formula  symmetry  case  method  remark  result
LaIrSiN  P4/nmm  -  rev-vdW-DF2  -  D(E) averaged from about 0.4 eV below to about 0.4 eV above EF 0.318 states/eV per atom
cubic Al3MnBa  No. 221  -  r²SCAN+rVV10+SOC  -  D(E) averaged from about 0.4 eV below to about 0.4 eV above EF 0.378 states/eV per atom
tetragonal Pd9Nb2Sb  No. 123  neutral palladium-on-niobium antisite defect (PdNb), 24-atom simulation cell  hybrid DFT (HSE06)  -  D(E) averaged from about 0.4 eV below to about 0.4 eV above EF 0.359 states/eV per atom
Ti3Fe8Al  P3m1  neutral Al-on-Fe antisite (site 2 of 4), 36-atom cell  rMS-RPBEl  doubtful  D(E) averaged from about 0.4 eV below to about 0.4 eV above EF 0.737 states/eV per atom; spin polarisation near the Fermi level -8.95 %; net spin magnetisation per cell 36.09 Bohr magnetons; maximum site-projected spin moment 2.167 Bohr magnetons